DFT results

We ran HISS on an O dangling bond (backed by two Hf) with Cl in place of the O near the interface of amorphous HfO2 on monolayer WSe2 (1.5 Å into the amorphous HfO2 from interface 1) (remark: one site in one model; not checked against measurements) and found that its passivation reaction energy (negative if exothermic) exchanging atoms with Cl2 molecules and O2 molecules (Fermi level at mid-gap of monolayer WSe2) is 1.52 eV.